DFT results

HSE06 on r²SCAN geometries predicts that an O atom (bonded to 2 Ga and 1 Zn; to 2 Ga and 2 Zn without the defect; 3.08 Å from the defect) at an O vacancy (charge +2; the missing O was bonded to 1 Ga and 2 Zn; nearest metals Ga at 1.9 Å, Zn at 2.6 Å, Zn at 3.0 Å, Ga at 3.0 Å and Zn at 3.6 Å) in amorphous Ga-Zn oxide (Ga:Zn = 1:2) (remark: such values missed their lab check; a learned potential made the glass) has an oxygen-17 quadrupolar coupling C_Q of 5.68 MHz.
LAK on r²SCAN geometries gives an O atom (bonded to 2 In and 2 Ga at 1.87 to 2.18 Å) in non-crystalline In–Ga–Zn oxide with [In]:[Ga]:[Zn] = 2:3:1 (pristine, quenched model 4) (remark: such values missed their lab check; a learned potential made the glass) an oxygen-17 quadrupolar coupling C_Q of 1.96 MHz.
r²SCAN gives an O atom (bonded to 3 Ga; 3.99 Å from the defect) (the higher in coupling of 2 such) at interstitial H (charge +1; as a hydroxyl; nearest metals Ga at 2.3 Å, Ga at 2.4 Å, Ga at 2.5 Å, Ga at 2.6 Å and Ga at 3.4 Å) in amorphous GaZnO_x (Ga/Zn = 5/1) (remark: such values missed their lab check; a learned potential made the glass; includes a lasting rearrangement of the glass) an oxygen-17 quadrupolar coupling C_Q of 5.65 MHz and an electric-field-gradient (EFG) asymmetry η of 0.22.
LAK on r²SCAN geometries gives an O atom (bonded to 3 In and 1 Ga; to 3 In without the defect; 3.81 Å from the defect) at an O vacancy (charge +2; the missing O was bonded to 3 In and 1 Ga; nearest metals In at 2.4 Å, Ga at 2.5 Å, In at 2.5 Å, In at 2.6 Å and Ga at 3.3 Å) in amorphous InGaO_x (In/Ga = 2/1) (remark: such values missed their lab check; a learned potential made the glass; includes a lasting rearrangement of the glass) an oxygen-17 quadrupolar coupling C_Q of 3.52 MHz.
LAK on r²SCAN geometries gives an O atom (bonded to 1 In and 3 Zn at 1.94 to 2.29 Å) in amorphous In-Ga-Zn oxide (In:Ga:Zn = 1:3:6) (defect-free, quenched sample 7) (remark: such values missed their lab check; a learned potential made the glass) an oxygen-17 quadrupolar coupling C_Q of 2.79 MHz.
LAK on r²SCAN geometries predicts that an O atom (bonded to 2 In and 2 Ga; 2.54 Å from the defect) at an O vacancy (charge 0; the missing O was bonded to 2 In and 1 Ga; nearest metals In at 1.5 Å, In at 1.8 Å, Ga at 2.2 Å, In at 3.6 Å and Ga at 3.7 Å) in non-crystalline In–Ga–Zn oxide with [In]:[Ga]:[Zn] = 3:2:1 (remark: such values missed their lab check; a learned potential made the glass; the structure isn't a minimum in HSE06) has an oxygen-17 quadrupolar coupling C_Q of 2.50 MHz.
r²SCAN gives an O atom (neighbours Zn at 1.99 Å (which has 4 O), Zn at 2.00 Å (4 O), Zn at 2.06 Å (4 O), In at 2.20 Å (4 O); 2.74 Å from the defect) at an O vacancy (charge +2; the missing O was bonded to 1 In and 3 Zn; nearest metals Zn at 2.3 Å, Zn at 2.3 Å, Zn at 2.5 Å, In at 2.5 Å and Zn at 3.1 Å) in amorphous InZnO_x (In/Zn = 1/3) (remark: such values missed their lab check; a learned potential made the glass; includes a lasting rearrangement of the glass) an oxygen-17 quadrupolar coupling C_Q of 4.05 MHz and an electric-field-gradient (EFG) asymmetry η of 0.43.
r²SCAN gives an O atom (bonded to 2 In, 1 Ga and 1 Zn; to 1 In, 1 Ga and 1 Zn without the defect; 3.60 Å from the defect) at an O vacancy with one H 2.3 Å away (charge +1; as H on metal; the missing O was bonded to 1 In, 1 Ga and 2 Zn; the metals nearest to the vacant site are Ga at 2.0 Å, Zn at 2.2 Å, Zn at 2.4 Å, In at 3.0 Å and Ga at 3.1 Å) in InGaZnO₄ (amorphous) (remark: such values missed their lab check; a learned potential made the glass; the sign means little, as η is near 1) an oxygen-17 quadrupolar coupling C_Q of -2.59 MHz and an electric-field-gradient (EFG) asymmetry η of 0.92.
LAK on r²SCAN geometries predicts that an O atom (bonded to 1 Ga and 2 Zn; to 2 Ga and 1 Zn without the defect; 3.69 Å from the defect) at interstitial H (charge -1; as a hydroxyl; nearest metals Ga at 2.4 Å, Zn at 2.5 Å, Zn at 2.5 Å, Ga at 2.8 Å and Ga at 3.0 Å) in amorphous GaZnO_x (Ga/Zn = 1/1) (remark: such values missed their lab check; a learned potential made the glass; metals trap two of the electrons) has an oxygen-17 quadrupolar coupling C_Q of -3.19 MHz.
LAK on r²SCAN geometries gives an O atom (bonded to 4 In at 2.11 to 2.31 Å) in amorphous In-Ga oxide (In:Ga = 3:1) (defect-free, quenched sample 5) (remark: such values missed their lab check; a learned potential made the glass) an oxygen-17 quadrupolar coupling C_Q of -2.14 MHz.
r²SCAN with semicore states predicts that an O atom (bonded to 1 In and 2 Ga at 1.90 to 2.13 Å) in amorphous InGaO_x (In/Ga = 1/1) (pristine, quenched model 5) (remark: such values missed their lab check; a learned potential made the glass) has an oxygen-17 quadrupolar coupling C_Q of 3.90 MHz.
r²SCAN with semicore states gives an O atom (bonded to 1 In and 2 Ga at 1.84 to 2.09 Å) in amorphous InGaO_x (In/Ga = 1/5) (pristine, quenched model 3) (remark: such values missed their lab check; a learned potential made the glass) an oxygen-17 quadrupolar coupling C_Q of 4.82 MHz.
r²SCAN with semicore states predicts that an O atom (bonded to 3 In and 1 Ga at 2.00 to 2.34 Å) in non-crystalline In–Ga–Zn oxide with [In]:[Ga]:[Zn] = 10:1:1 (pristine, quenched model 6) (remark: such values missed their lab check; a learned potential made the glass) has an oxygen-17 quadrupolar coupling C_Q of -2.68 MHz.
LAK on r²SCAN geometries predicts that an O atom (bonded to 2 In, 1 Ga and 1 Zn at 1.92 to 2.21 Å) in non-crystalline In–Ga–Zn oxide with [In]:[Ga]:[Zn] = 3:1:1 (pristine, quenched model 6) (remark: such values missed their lab check; a learned potential made the glass) has an oxygen-17 quadrupolar coupling C_Q of 1.59 MHz.
LAK on r²SCAN geometries gives an O atom (bonded to 4 Zn; 2.67 Å from the defect) at an O vacancy (charge +2; the missing O was bonded to 4 Zn; nearest metals Zn at 2.1 Å, Zn at 2.4 Å, Zn at 2.5 Å, Zn at 2.5 Å and Zn at 3.0 Å) in amorphous GaZnO_x (Ga/Zn = 1/5) (remark: such values missed their lab check; a learned potential made the glass) an oxygen-17 quadrupolar coupling C_Q of -2.60 MHz.
LAK on r²SCAN geometries gives an O atom (bonded to 3 Ga; 3.35 Å from the defect) at interstitial H (charge +1; as a hydroxyl; nearest metals Ga at 2.4 Å, Ga at 2.5 Å, Ga at 2.5 Å, Ga at 2.6 Å and Ga at 3.0 Å) in Ga₂O₃ (amorphous) (remark: such values missed their lab check; a learned potential made the glass) an oxygen-17 quadrupolar coupling C_Q of 5.94 MHz.
HSE06 on r²SCAN geometries gives an O atom (bonded to 1 In and 2 Ga; 3.52 Å from the defect) at an O vacancy holding one H (charge +1; as H on metal; the missing O was bonded to 1 In and 2 Ga; nearest metals Ga at 2.0 Å, In at 2.1 Å, Ga at 2.2 Å, Ga at 3.1 Å and In at 3.6 Å) in non-crystalline In–Ga–Zn oxide with [In]:[Ga]:[Zn] = 1:4:1 (remark: such values missed their lab check; a learned potential made the glass) an oxygen-17 quadrupolar coupling C_Q of 5.21 MHz.
r²SCAN predicts that an O atom (bonded to 2 In and 2 Ga; 2.76 Å from the defect) at an O vacancy (charge 0; the missing O was bonded to 3 Ga; nearest metals Ga at 1.6 Å, Ga at 2.0 Å, Ga at 2.1 Å, In at 3.3 Å and Ga at 3.4 Å) in amorphous InGaO_x (In/Ga = 1/2) (remark: such values missed their lab check; a learned potential made the glass; includes a lasting rearrangement of the glass) has an oxygen-17 quadrupolar coupling C_Q of 2.00 MHz and an electric-field-gradient (EFG) asymmetry η of 0.80.
LAK on r²SCAN geometries predicts that an O atom (bonded to 1 Ga and 2 Zn at 1.84 to 1.96 Å) in amorphous In-Ga-Zn oxide (In:Ga:Zn = 2:1:3) (defect-free, quenched sample 7) (remark: such values missed their lab check; a learned potential made the glass) has an oxygen-17 quadrupolar coupling C_Q of 4.20 MHz.
r²SCAN with semicore states gives an O atom (bonded to 2 Ga and 1 Zn at 1.81 to 1.95 Å) (the higher in coupling of 2 such) in amorphous GaZnO_x (Ga/Zn = 2/1) (pristine, quenched model 7) (remark: such values missed their lab check; a learned potential made the glass) an oxygen-17 quadrupolar coupling C_Q of 5.53 MHz.
LAK on r²SCAN geometries predicts that an O atom (bonded to 1 In, 1 Ga and 1 Zn; 2.64 Å from the defect) at an O vacancy (charge 0; the missing O was bonded to 1 In, 1 Ga and 1 Zn; nearest metals Ga at 1.4 Å, Zn at 1.6 Å, In at 2.1 Å, Zn at 3.3 Å and Zn at 3.4 Å) in non-crystalline In–Ga–Zn oxide with [In]:[Ga]:[Zn] = 5:1:3 (remark: such values missed their lab check; a learned potential made the glass) has an oxygen-17 quadrupolar coupling C_Q of 3.74 MHz.
HSE06 on r²SCAN geometries predicts that an O atom (bonded to 1 In and 3 Zn; 3.91 Å from the defect) at interstitial H (charge +1; as a hydroxyl; nearest metals Zn at 2.3 Å, Zn at 2.5 Å, Zn at 2.5 Å, In at 2.6 Å and Zn at 2.7 Å) in amorphous In-Zn oxide (In:Zn = 1:2) (remark: such values missed their lab check; a learned potential made the glass) has an oxygen-17 quadrupolar coupling C_Q of 1.70 MHz.
LAK on r²SCAN geometries predicts that an O atom (bonded to 2 In, 1 Ga and 1 Zn; 2.76 Å from the defect) at an O vacancy holding two H (charge +2; as one H on metal and a hydroxyl; the missing O was bonded to 1 In, 1 Ga and 1 Zn; nearest metals Ga at 1.7 Å, In at 2.3 Å, Zn at 2.4 Å, In at 3.3 Å and Zn at 3.4 Å) in non-crystalline In–Ga–Zn oxide with [In]:[Ga]:[Zn] = 2:1:2 (remark: such values missed their lab check; a learned potential made the glass) has an oxygen-17 quadrupolar coupling C_Q of 4.18 MHz.
LAK on r²SCAN geometries predicts that an O atom (bonded to 4 In; 3.83 Å from the defect) at interstitial H (charge +1; as a hydroxyl; nearest metals In at 2.4 Å, In at 2.7 Å, In at 2.8 Å, In at 2.9 Å and In at 3.7 Å) in In₂O₃ (amorphous) (remark: such values missed their lab check; a learned potential made the glass) has an oxygen-17 quadrupolar coupling C_Q of 1.87 MHz.